Relaxed structures from a DFT study of interstitial H at the I2 stacking fault on (0001) in Hf (P63/mmc)

They can include metastable forms and reference structures, such as a clean host or a free molecule. Learned potentials proposed many of the starting structures, and made any amorphous part.

A guest at one site (HHf120), relaxed in r2SCAN:
121
Lattice="9.5955 -5.54 0 0 11.08 0 -1.5993 -0.9233 25.3368" pbc="T T T"
Hf 6.398 -3.693 2.472
Hf 1.6 -0.922 2.473
Hf 4.798 -0.923 2.475
Hf 7.998 -0.923 2.472
Hf 0.001 1.847 2.473
Hf 3.199 1.847 2.473
Hf 6.398 1.847 2.472
Hf 1.6 4.617 2.475
Hf 4.798 4.617 2.472
Hf 7.998 4.618 2.475
Hf 0.001 7.388 2.472
Hf 3.2 7.388 2.472
Hf 4.797 -2.773 4.987
Hf 7.994 -2.77 4.987
Hf -0.001 -0.001 4.989
Hf 3.197 -0.001 4.99
Hf 6.399 0 4.987
Hf 1.598 2.77 4.99
Hf 4.798 2.77 4.987
Hf 7.994 2.767 4.987
Hf -0.003 5.541 4.987
Hf 3.199 5.542 4.987
Hf 6.393 5.54 4.987
Hf 1.598 8.308 4.987
Hf 6.4 -3.695 7.523
Hf 1.599 -0.925 7.524
Hf 4.807 -0.928 7.526
Hf 8 -0.924 7.523
Hf -0.002 1.848 7.524
Hf 3.201 1.849 7.523
Hf 6.395 1.845 7.523
Hf 1.599 4.628 7.526
Hf 4.795 4.616 7.523
Hf 7.988 4.612 7.525
Hf 0 7.391 7.523
Hf 3.2 7.391 7.523
Hf 4.804 -2.764 10.068
Hf 7.998 -2.772 10.066
Hf -0.049 -0.028 10.052
Hf 3.244 -0.027 10.052
Hf 6.393 -0.011 10.068
Hf 1.598 2.824 10.052
Hf 4.794 2.768 10.066
Hf 7.988 2.777 10.068
Hf 0.009 5.543 10.068
Hf 3.187 5.543 10.068
Hf 6.398 5.53 10.068
Hf 1.598 8.313 10.066
H 1.598 0.923 10.706
Hf 7.994 -4.621 12.646
Hf 3.206 -1.846 12.646
Hf 6.399 -1.847 12.642
Hf 4.802 0.919 12.646
Hf 0.004 3.7 12.646
Hf 3.197 3.7 12.646
Hf 6.397 3.693 12.642
Hf 1.6 6.465 12.642
Hf -0.006 9.234 12.646
Hf 1.601 0.924 12.701
Hf 7.997 0.924 12.651
Hf 4.798 6.464 12.651
Hf 6.395 -3.693 15.187
Hf 1.598 -0.931 15.192
Hf 4.798 -0.924 15.188
Hf 7.994 -0.924 15.187
Hf 6.397 1.847 15.187
Hf -0.008 1.85 15.192
Hf 3.204 1.85 15.192
Hf 1.598 4.617 15.188
Hf 4.798 4.617 15.187
Hf 7.994 4.616 15.188
Hf -0.001 7.385 15.187
Hf 3.197 7.385 15.187
Hf 7.996 -4.617 17.724
Hf 3.201 -1.847 17.724
Hf 6.399 -1.846 17.723
Hf 1.6 0.924 17.731
Hf 4.8 0.924 17.724
Hf 7.997 0.924 17.725
Hf 0.001 3.696 17.724
Hf 3.2 3.695 17.724
Hf 6.397 3.693 17.723
Hf 1.6 6.465 17.723
Hf 4.798 6.464 17.725
Hf -0.001 9.233 17.724
Hf 6.395 -3.693 20.239
Hf 1.598 -0.924 20.239
Hf 4.797 -0.924 20.239
Hf 7.994 -0.924 20.239
Hf -0.001 1.846 20.239
Hf 3.197 1.846 20.239
Hf 6.396 1.847 20.239
Hf 1.598 4.616 20.239
Hf 4.797 4.616 20.239
Hf 7.995 4.616 20.239
Hf -0.001 7.385 20.239
Hf 3.197 7.385 20.239
Hf 7.997 -4.616 22.765
Hf 3.199 -1.846 22.766
Hf 6.398 -1.846 22.767
Hf 1.6 0.924 22.768
Hf 4.799 0.924 22.766
Hf 7.997 0.924 22.767
Hf 0.001 3.694 22.766
Hf 3.199 3.694 22.766
Hf 6.398 3.694 22.767
Hf 1.6 6.464 22.767
Hf 4.798 6.464 22.767
Hf 0 9.234 22.765
Hf 6.396 -3.694 25.282
Hf 1.599 -0.924 25.283
Hf 4.797 -0.924 25.283
Hf 7.996 -0.924 25.283
Hf -0.001 1.847 25.283
Hf 3.198 1.847 25.282
Hf 6.396 1.846 25.283
Hf 1.598 4.616 25.283
Hf 4.797 4.617 25.283
Hf 7.995 4.616 25.282
Hf -0.001 7.386 25.282
Hf 3.198 7.387 25.283

A guest at one site (HHf120), relaxed in r2SCAN:
121
Lattice="9.5955 -5.54 0 0 11.08 0 -1.5993 -0.9233 25.3368" pbc="T T T"
Hf 6.398 -3.693 2.468
Hf 1.599 -0.924 2.469
Hf 4.8 -0.924 2.469
Hf 7.998 -0.924 2.473
Hf -0.001 1.846 2.469
Hf 3.199 1.846 2.458
Hf 6.399 1.846 2.469
Hf 1.6 4.618 2.469
Hf 4.799 4.618 2.469
Hf 7.997 4.616 2.473
Hf 0.001 7.386 2.468
Hf 3.2 7.387 2.473
Hf 4.799 -2.776 4.991
Hf 7.99 -2.771 4.991
Hf 0.002 0 4.994
Hf 3.198 -0.016 4.986
Hf 6.394 0 4.994
Hf 1.586 2.776 4.986
Hf 4.809 2.776 4.986
Hf 8 2.769 4.99
Hf -0.004 5.543 4.991
Hf 3.198 5.536 4.994
Hf 6.399 5.543 4.99
Hf 1.596 8.304 4.991
Hf 6.398 -3.694 7.521
Hf 1.605 -0.931 7.521
Hf 4.794 -0.931 7.521
Hf 7.995 -0.922 7.526
Hf 3.198 1.846 7.467
Hf -0.004 1.854 7.521
Hf 6.402 1.854 7.521
Hf 1.591 4.616 7.521
Hf 4.808 4.616 7.521
Hf 7.999 4.618 7.526
Hf 0 7.386 7.521
Hf 3.199 7.384 7.526
H 3.198 1.846 9.464
Hf 4.786 -2.773 10.081
Hf 8 -2.761 10.081
Hf 3.197 -0.058 10.093
Hf 0.002 0.001 10.079
Hf 6.393 0.001 10.079
Hf 1.549 2.797 10.093
Hf 4.846 2.797 10.094
Hf 7.99 2.779 10.08
Hf -0.008 5.53 10.081
Hf 3.198 5.535 10.079
Hf 6.403 5.529 10.08
Hf 1.61 8.308 10.081
Hf 8.003 -4.613 12.644
Hf 3.2 -1.856 12.643
Hf 6.392 -1.844 12.645
Hf 1.595 0.921 12.648
Hf 4.803 0.921 12.649
Hf 7.991 0.927 12.644
Hf -0.007 3.698 12.643
Hf 3.199 3.698 12.649
Hf 6.406 3.698 12.642
Hf 1.599 6.457 12.645
Hf 4.799 6.456 12.644
Hf 0.007 9.236 12.644
Hf 6.396 -3.694 15.188
Hf 1.598 -0.925 15.191
Hf 4.797 -0.925 15.192
Hf 7.993 -0.923 15.189
Hf -0.001 1.846 15.191
Hf 3.197 1.845 15.191
Hf 6.396 1.847 15.192
Hf 1.598 4.616 15.192
Hf 4.798 4.615 15.192
Hf 7.997 4.616 15.189
Hf -0.001 7.386 15.188
Hf 3.197 7.383 15.189
Hf 7.996 -4.617 17.72
Hf 3.199 -1.847 17.719
Hf 6.399 -1.847 17.721
Hf 1.6 0.923 17.722
Hf 4.799 0.923 17.722
Hf 7.998 0.923 17.721
Hf 0.001 3.693 17.719
Hf 3.199 3.693 17.722
Hf 6.398 3.693 17.719
Hf 1.6 6.464 17.721
Hf 4.798 6.464 17.721
Hf 0 9.233 17.72
Hf 6.396 -3.695 20.239
Hf 1.598 -0.926 20.239
Hf 4.796 -0.925 20.239
Hf 7.995 -0.924 20.238
Hf -0.002 1.846 20.239
Hf 3.198 1.846 20.24
Hf 6.396 1.845 20.239
Hf 1.598 4.615 20.239
Hf 4.796 4.616 20.239
Hf 7.996 4.616 20.239
Hf -0.001 7.385 20.239
Hf 3.198 7.385 20.238
Hf 7.997 -4.617 22.764
Hf 3.199 -1.847 22.764
Hf 6.398 -1.847 22.764
Hf 1.6 0.923 22.761
Hf 4.799 0.923 22.765
Hf 7.997 0.923 22.764
Hf 0.001 3.693 22.764
Hf 3.199 3.694 22.765
Hf 6.398 3.693 22.764
Hf 1.6 6.463 22.764
Hf 4.798 6.463 22.764
Hf 0 9.233 22.764
Hf 6.396 -3.693 25.282
Hf 1.599 -0.924 25.283
Hf 4.798 -0.925 25.283
Hf 7.994 -0.925 25.282
Hf 0 1.846 25.283
Hf 3.197 1.845 25.283
Hf 6.397 1.846 25.282
Hf 1.598 4.616 25.283
Hf 4.798 4.616 25.282
Hf 7.995 4.615 25.283
Hf 0 7.385 25.282
Hf 3.197 7.385 25.282

A guest at one site (HHf120), relaxed in r2SCAN:
121
Lattice="9.5955 -5.54 0 0 11.08 0 -1.5993 -0.9233 25.3368" pbc="T T T"
Hf 6.398 -3.692 2.474
Hf 1.601 -0.923 2.473
Hf 4.799 -0.922 2.473
Hf 7.998 -0.922 2.475
Hf 0.001 1.848 2.473
Hf 3.2 1.847 2.473
Hf 6.398 1.848 2.474
Hf 1.6 4.617 2.473
Hf 4.799 4.618 2.474
Hf 7.997 4.617 2.475
Hf 0.001 7.388 2.474
Hf 3.2 7.388 2.475
Hf 4.797 -2.771 4.991
Hf 7.994 -2.77 4.991
Hf 0 0 4.991
Hf 3.198 -0.004 4.991
Hf 6.395 0 4.991
Hf 1.595 2.772 4.991
Hf 4.8 2.772 4.99
Hf 7.996 2.77 4.991
Hf -0.001 5.541 4.991
Hf 3.197 5.539 4.991
Hf 6.397 5.541 4.991
Hf 1.598 8.309 4.991
Hf 6.398 -3.693 7.528
Hf 1.601 -0.923 7.526
Hf 4.798 -0.923 7.526
Hf 7.995 -0.921 7.527
Hf 0.001 1.848 7.526
Hf 3.2 1.848 7.517
Hf 6.398 1.848 7.526
Hf 1.6 4.617 7.526
Hf 4.799 4.617 7.526
Hf 8 4.619 7.527
Hf 0.001 7.387 7.528
Hf 3.2 7.385 7.527
Hf 4.794 -2.771 10.07
Hf 7.997 -2.767 10.071
Hf -0.004 -0.002 10.069
Hf 3.197 -0.015 10.059
Hf 6.399 -0.002 10.069
Hf 1.585 2.777 10.059
Hf 4.81 2.777 10.06
Hf 7.994 2.772 10.071
Hf -0.003 5.537 10.07
Hf 3.197 5.543 10.069
Hf 6.398 5.537 10.071
Hf 1.602 8.31 10.071
H 3.199 1.847 11.356
Hf 7.999 -4.619 12.642
Hf 3.2 -1.849 12.643
Hf 6.4 -1.843 12.642
Hf 7.996 0.921 12.642
Hf -0.002 3.696 12.643
Hf 6.401 3.696 12.643
Hf 1.603 6.464 12.642
Hf 4.795 6.464 12.642
Hf -0.001 9.237 12.642
Hf 1.587 0.916 12.653
Hf 4.812 0.917 12.653
Hf 3.2 3.709 12.653
Hf 6.396 -3.694 15.185
Hf 1.598 -0.923 15.186
Hf 4.798 -0.923 15.186
Hf 7.998 -0.925 15.185
Hf -0.001 1.846 15.186
Hf 3.198 1.846 15.196
Hf 6.396 1.846 15.186
Hf 1.599 4.617 15.186
Hf 4.796 4.617 15.186
Hf 7.993 4.615 15.186
Hf -0.001 7.386 15.185
Hf 3.198 7.389 15.185
Hf 7.996 -4.616 17.722
Hf 3.2 -1.845 17.721
Hf 6.399 -1.847 17.722
Hf 1.597 0.922 17.722
Hf 4.802 0.922 17.722
Hf 7.998 0.924 17.722
Hf 0.002 3.694 17.721
Hf 3.2 3.698 17.722
Hf 6.397 3.694 17.721
Hf 1.6 6.465 17.722
Hf 4.799 6.465 17.722
Hf 0.001 9.233 17.722
Hf 6.396 -3.694 20.239
Hf 1.598 -0.924 20.239
Hf 4.797 -0.924 20.239
Hf 7.995 -0.924 20.237
Hf -0.001 1.846 20.239
Hf 3.198 1.846 20.24
Hf 6.396 1.846 20.239
Hf 1.598 4.616 20.239
Hf 4.796 4.616 20.239
Hf 7.996 4.616 20.237
Hf -0.001 7.386 20.239
Hf 3.197 7.386 20.237
Hf 7.997 -4.616 22.766
Hf 3.199 -1.846 22.766
Hf 6.398 -1.846 22.766
Hf 1.601 0.924 22.765
Hf 4.798 0.924 22.766
Hf 7.997 0.923 22.766
Hf 0.001 3.694 22.766
Hf 3.199 3.693 22.766
Hf 6.398 3.694 22.766
Hf 1.601 6.464 22.766
Hf 4.798 6.464 22.766
Hf 0.001 9.234 22.766
Hf 6.396 -3.693 25.283
Hf 1.599 -0.923 25.283
Hf 4.797 -0.924 25.284
Hf 7.995 -0.924 25.283
Hf 0 1.846 25.283
Hf 3.197 1.846 25.285
Hf 6.396 1.847 25.283
Hf 1.598 4.617 25.284
Hf 4.797 4.616 25.283
Hf 7.995 4.616 25.283
Hf 0 7.386 25.283
Hf 3.197 7.386 25.283

A guest at one site (HHf120), relaxed in r2SCAN:
121
Lattice="9.5955 -5.54 0 0 11.08 0 -1.5993 -0.9233 25.3368" pbc="T T T"
Hf 6.401 -3.694 2.474
Hf 1.613 -0.929 2.465
Hf 4.804 -0.925 2.471
Hf 7.997 -0.917 2.471
Hf 3.197 1.846 2.474
Hf 6.394 1.845 2.471
Hf 0.001 1.862 2.465
Hf 1.601 4.623 2.471
Hf 4.794 4.615 2.471
Hf 7.985 4.61 2.465
Hf 0.001 7.391 2.474
Hf 3.204 7.385 2.471
Hf -0.001 0 4.925
Hf 4.802 -2.773 4.993
Hf 8 -2.763 4.985
Hf 3.202 -0.008 4.985
Hf 6.396 0 4.988
Hf 1.594 2.777 4.985
Hf 4.791 2.767 4.993
Hf 7.986 2.77 4.985
Hf -0.001 5.546 4.993
Hf 3.198 5.54 4.988
Hf 6.391 5.532 4.985
Hf 1.607 8.31 4.985
H 0 0 6.941
Hf 6.403 -3.696 7.532
Hf 4.803 -0.923 7.532
Hf 7.995 -0.919 7.532
Hf 3.194 1.844 7.532
Hf 6.396 1.844 7.532
Hf 1.602 4.621 7.532
Hf 4.794 4.617 7.532
Hf 0.001 7.394 7.532
Hf 3.202 7.384 7.532
Hf 1.637 -0.944 7.56
Hf 0.001 1.89 7.56
Hf 7.96 4.596 7.561
Hf 4.794 -2.769 10.068
Hf 7.998 -2.766 10.083
Hf -0.001 0 10.134
Hf 3.2 -0.004 10.082
Hf 6.396 0 10.08
Hf 1.596 2.774 10.082
Hf 4.799 2.771 10.068
Hf 7.99 2.769 10.083
Hf -0.001 5.536 10.068
Hf 3.197 5.54 10.08
Hf 6.393 5.535 10.083
Hf 1.603 8.309 10.083
Hf 3.198 -1.845 12.644
Hf 6.394 -1.845 12.647
Hf 4.801 0.927 12.647
Hf 7.998 0.92 12.647
Hf 0.001 3.693 12.644
Hf 3.203 3.695 12.647
Hf 6.399 3.695 12.645
Hf 1.599 6.46 12.647
Hf 4.796 6.467 12.647
Hf 7.992 -4.613 12.654
Hf 1.605 0.927 12.655
Hf 0.001 9.229 12.654
Hf 6.393 -3.692 15.189
Hf 1.599 -0.924 15.192
Hf 4.795 -0.922 15.186
Hf 7.995 -0.925 15.187
Hf -0.001 1.847 15.192
Hf 3.201 1.848 15.189
Hf 6.398 1.847 15.187
Hf 1.599 4.615 15.186
Hf 4.798 4.618 15.187
Hf 7.995 4.616 15.192
Hf -0.001 7.382 15.189
Hf 3.196 7.387 15.187
Hf 7.997 -4.615 17.721
Hf 3.2 -1.846 17.721
Hf 6.397 -1.846 17.722
Hf 1.6 0.924 17.722
Hf 4.8 0.924 17.722
Hf 7.997 0.924 17.722
Hf 0.001 3.695 17.721
Hf 3.2 3.695 17.722
Hf 6.397 3.693 17.721
Hf 1.6 6.463 17.722
Hf 4.799 6.464 17.722
Hf 0.002 9.233 17.721
Hf 6.395 -3.694 20.237
Hf 1.598 -0.924 20.238
Hf 4.797 -0.924 20.237
Hf 7.995 -0.924 20.237
Hf -0.001 1.846 20.238
Hf 3.198 1.846 20.237
Hf 6.396 1.846 20.237
Hf 1.598 4.616 20.237
Hf 4.796 4.616 20.237
Hf 7.995 4.616 20.235
Hf -0.001 7.386 20.237
Hf 3.197 7.386 20.237
Hf 7.997 -4.617 22.763
Hf 3.2 -1.847 22.763
Hf 6.398 -1.845 22.763
Hf 1.601 0.924 22.764
Hf 4.798 0.924 22.763
Hf 7.997 0.923 22.764
Hf 0.001 3.695 22.763
Hf 3.199 3.694 22.763
Hf 6.399 3.694 22.763
Hf 1.601 6.464 22.763
Hf 4.798 6.464 22.764
Hf 0 9.234 22.763
Hf 6.394 -3.692 25.279
Hf 1.601 -0.922 25.279
Hf 4.797 -0.924 25.277
Hf 7.995 -0.924 25.282
Hf 0.001 1.848 25.279
Hf 3.198 1.847 25.281
Hf 6.396 1.844 25.278
Hf 1.598 4.616 25.277
Hf 4.795 4.618 25.278
Hf 7.996 4.616 25.272
Hf -0.001 7.384 25.279
Hf 3.197 7.387 25.282

A guest at one site (HHf120), relaxed in r2SCAN:
121
Lattice="9.5955 -5.54 0 0 11.08 0 -1.5993 -0.9233 25.3368" pbc="T T T"
Hf 6.398 -3.693 2.481
Hf 1.596 -0.93 2.482
Hf 4.803 -0.93 2.482
Hf 7.997 -0.923 2.471
Hf -0.008 1.847 2.482
Hf 3.199 1.847 2.527
Hf 6.407 1.847 2.482
Hf 1.596 4.625 2.482
Hf 4.803 4.625 2.482
Hf 7.997 4.617 2.471
Hf 0.001 7.388 2.481
Hf 3.199 7.387 2.471
Hf 4.796 -2.774 4.998
Hf 7.993 -2.769 4.999
Hf -0.001 0 4.996
Hf 3.197 -0.006 5.007
Hf 6.396 0 4.996
Hf 1.594 2.772 5.007
Hf 4.801 2.772 5.007
Hf 7.998 2.771 4.999
Hf -0.004 5.541 4.998
Hf 3.198 5.539 4.996
Hf 6.399 5.541 4.999
Hf 1.598 8.306 4.999
Hf 6.398 -3.693 7.532
Hf 1.599 -0.923 7.532
Hf 4.8 -0.923 7.532
Hf 7.998 -0.923 7.529
Hf 0 1.847 7.532
Hf 3.199 1.847 7.537
Hf 6.399 1.847 7.532
Hf 1.6 4.618 7.532
Hf 4.798 4.618 7.532
Hf 7.996 4.617 7.529
Hf 0.001 7.387 7.532
Hf 3.199 7.388 7.529
Hf 4.797 -2.77 10.074
Hf 7.996 -2.77 10.074
Hf -0.001 0 10.073
Hf 3.198 0 10.076
Hf 6.396 0 10.073
Hf 1.598 2.77 10.076
Hf 4.797 2.77 10.076
Hf 7.996 2.77 10.074
Hf -0.001 5.539 10.074
Hf 3.198 5.539 10.073
Hf 6.397 5.54 10.074
Hf 1.599 8.31 10.074
Hf 7.997 -4.616 12.638
Hf 3.2 -1.846 12.639
Hf 6.398 -1.846 12.638
Hf 1.6 0.924 12.635
Hf 4.799 0.924 12.639
Hf 7.997 0.924 12.638
Hf 0.001 3.694 12.639
Hf 3.2 3.694 12.639
Hf 6.398 3.694 12.639
Hf 1.6 6.464 12.638
Hf 4.799 6.464 12.638
Hf 0.001 9.234 12.638
Hf 6.396 -3.693 15.18
Hf 1.599 -0.922 15.181
Hf 4.798 -0.924 15.181
Hf 7.994 -0.924 15.18
Hf 0.001 1.846 15.181
Hf 3.197 1.846 15.18
Hf 6.397 1.847 15.18
Hf 1.598 4.617 15.181
Hf 4.798 4.616 15.18
Hf 7.995 4.616 15.18
Hf 0 7.385 15.18
Hf 3.197 7.385 15.18
Hf 7.995 -4.617 17.711
Hf 3.202 -1.847 17.711
Hf 6.399 -1.846 17.715
Hf 1.6 0.924 17.704
Hf 4.801 0.923 17.711
Hf 7.998 0.924 17.711
Hf 0.001 3.697 17.711
Hf 3.2 3.697 17.711
Hf 6.398 3.694 17.715
Hf 1.6 6.465 17.715
Hf 4.799 6.464 17.711
Hf -0.001 9.233 17.711
Hf 6.392 -3.693 20.231
Hf 1.598 -0.937 20.226
Hf 4.792 -0.921 20.234
Hf 7.992 -0.921 20.232
Hf 6.4 1.847 20.231
Hf -0.013 1.853 20.226
Hf 3.209 1.853 20.225
Hf 1.598 4.611 20.234
Hf 4.8 4.619 20.231
Hf 8 4.619 20.234
Hf -0.002 7.382 20.231
Hf 3.198 7.382 20.232
Hf 1.6 0.924 22.695
Hf 7.992 -4.608 22.757
Hf 3.194 -1.854 22.757
Hf 6.391 -1.843 22.761
Hf 4.803 0.933 22.756
Hf 7.997 0.924 22.759
Hf -0.009 3.693 22.757
Hf 3.209 3.694 22.756
Hf 6.404 3.698 22.761
Hf 1.6 6.456 22.761
Hf 4.798 6.464 22.759
Hf 0.005 9.226 22.757
H 1.598 0.923 24.713
Hf 6.387 -3.691 25.284
Hf 1.598 -0.97 25.315
Hf 4.794 -0.922 25.283
Hf 7.988 -0.917 25.284
Hf 6.405 1.85 25.284
Hf -0.041 1.869 25.315
Hf 3.237 1.869 25.315
Hf 1.598 4.613 25.283
Hf 4.804 4.622 25.284
Hf 7.997 4.617 25.284
Hf -0.003 7.377 25.284
Hf 3.199 7.377 25.284

A guest at one site (HHf120), relaxed in r2SCAN:
121
Lattice="9.5955 -5.54 0 0 11.08 0 -1.5993 -0.9233 25.3368" pbc="T T T"
Hf 6.397 -3.693 2.48
Hf 1.6 -0.921 2.475
Hf 4.796 -0.921 2.476
Hf 7.997 -0.922 2.48
Hf 0.003 1.846 2.475
Hf 3.197 1.846 2.475
Hf 6.399 1.847 2.48
Hf 1.6 4.614 2.476
Hf 4.799 4.618 2.48
Hf 8 4.619 2.477
Hf 0 7.386 2.48
Hf 3.2 7.386 2.48
Hf 4.796 -2.77 4.995
Hf 7.996 -2.771 4.994
Hf -0.001 -0.001 4.995
Hf 3.197 -0.001 4.995
Hf 6.395 -0.001 4.995
Hf 1.598 2.769 4.995
Hf 4.796 2.769 4.994
Hf 7.995 2.77 4.995
Hf -0.001 5.539 4.995
Hf 3.197 5.539 4.995
Hf 6.396 5.539 4.995
Hf 1.598 8.31 4.994
Hf 6.398 -3.693 7.53
Hf 1.6 -0.923 7.53
Hf 4.799 -0.923 7.529
Hf 7.997 -0.923 7.529
Hf 0.001 1.847 7.53
Hf 3.199 1.847 7.529
Hf 6.398 1.847 7.53
Hf 1.6 4.617 7.529
Hf 4.799 4.617 7.53
Hf 7.997 4.617 7.53
Hf 0.001 7.387 7.53
Hf 3.199 7.387 7.529
Hf 4.797 -2.77 10.072
Hf 7.995 -2.771 10.072
Hf -0.001 -0.001 10.072
Hf 3.198 -0.001 10.072
Hf 6.396 -0.001 10.072
Hf 1.598 2.769 10.072
Hf 4.797 2.769 10.072
Hf 7.995 2.77 10.072
Hf -0.001 5.539 10.072
Hf 3.198 5.54 10.072
Hf 6.396 5.539 10.072
Hf 1.598 8.309 10.072
Hf 7.997 -4.617 12.637
Hf 3.199 -1.846 12.639
Hf 6.398 -1.847 12.638
Hf 1.6 0.924 12.637
Hf 4.798 0.924 12.638
Hf 7.998 0.924 12.638
Hf 0.001 3.693 12.639
Hf 3.199 3.693 12.638
Hf 6.398 3.694 12.638
Hf 1.599 6.464 12.638
Hf 4.799 6.464 12.638
Hf 0 9.233 12.637
Hf 6.399 -3.696 15.182
Hf 1.596 -0.923 15.183
Hf 4.798 -0.924 15.178
Hf 7.995 -0.923 15.178
Hf -0.001 1.844 15.183
Hf 3.195 1.844 15.182
Hf 6.396 1.845 15.178
Hf 1.599 4.617 15.178
Hf 4.796 4.616 15.178
Hf 7.997 4.617 15.183
Hf -0.001 7.389 15.182
Hf 3.198 7.385 15.178
Hf 7.999 -4.617 17.722
Hf 3.202 -1.847 17.712
Hf 6.397 -1.845 17.714
Hf 1.599 0.923 17.721
Hf 4.8 0.924 17.714
Hf 7.997 0.922 17.714
Hf 0.001 3.696 17.712
Hf 3.2 3.695 17.714
Hf 6.396 3.692 17.712
Hf 1.601 6.462 17.714
Hf 4.797 6.464 17.714
Hf 0.001 9.235 17.722
Hf 6.386 -3.688 20.23
Hf 1.632 -0.943 20.24
Hf 4.794 -0.924 20.231
Hf 7.997 -0.926 20.231
Hf 6.396 1.848 20.231
Hf 0 1.885 20.24
Hf 3.208 1.852 20.23
Hf 1.597 4.614 20.231
Hf 4.798 4.615 20.231
Hf 7.96 4.596 20.24
Hf -0.001 7.374 20.23
Hf 3.197 7.388 20.231
H 0 0 21.501
Hf 7.963 -4.597 22.762
Hf 3.209 -1.852 22.772
Hf 6.399 -1.849 22.771
Hf 1.635 0.944 22.761
Hf 4.797 0.924 22.771
Hf 7.998 0.925 22.77
Hf 0.001 3.705 22.772
Hf 3.199 3.692 22.771
Hf 6.387 3.688 22.772
Hf 1.598 6.465 22.771
Hf 4.801 6.464 22.77
Hf 0 9.195 22.762
Hf 6.393 -3.692 25.29
Hf 1.597 -0.923 25.281
Hf 4.798 -0.924 25.288
Hf 7.994 -0.923 25.288
Hf -0.001 1.844 25.281
Hf 3.2 1.847 25.29
Hf 6.395 1.845 25.288
Hf 1.599 4.617 25.288
Hf 4.795 4.616 25.288
Hf 7.997 4.617 25.281
Hf -0.001 7.383 25.29
Hf 3.198 7.385 25.288
